Simulation summary

LDA (VWN) gives ordered Mg0.5Zn0.5O (space group R-3m) (remark: doubtful: it includes the strain energy of another functional's geometry) an energy relative to the Pna21 phase of -13.62 meV atom⁻¹.